Calculations on Zn6SSe2Te3 (Aem2) with Stillinger-Weber (force field) yield a bulk elastic modulus of 80 GPa.

With PET-OMat-S (machine-learned potential), we obtain for quadruple perovskite YV4Cu3O12 a bulk elastic modulus of 204 GPa.

Calculations on CdAl2O4 (Imma, #74) with DFT (PBEsol) yield a bulk elastic modulus of 189 GPa.

With DFT (r2SCAN), we obtain for Hg6SSe2Te3 (Pmm2, #25) a bulk elastic modulus of 45 GPa.